## amorphous SiO₂ film surface with an areal OH density of 4.1/nm², reaction O-H* + InMe3 → O-InMe2* + CH4 (InMe3 = trimethylindium), 1.45 nm² supercell
rev-vdW-DF2//r²SCAN+rVV10 results
remark: r2SCAN+rVV10 missed its lab check on barriers; one patch of a glass that a learned potential made; the slab has a lower form
activation barrier (from the adsorbed state): 0.13 eV
transition-state energy (relative to the separated reactants): -0.50 eV

## Si(100)-2×1 with the dangling bond of every dimer atom saturated by one Cl, etch step (*Si)2(*SiCl)SiCl + H2O(g) → (*Si)2(*SiCl)Si(OH) + HCl(g) (H2O replacing Cl), 1.18 nm² surface cell
r²SCAN+rVV10 results
remark: this method missed its lab check on barriers
activation barrier (from the adsorbed state): 0.84 eV
transition-state energy (relative to the separated reactants): 0.45 eV
reverse barrier (from the adsorbed products): 0.34 eV
overall barrier (largest rise from any state to a later one, desorption included): 0.84 eV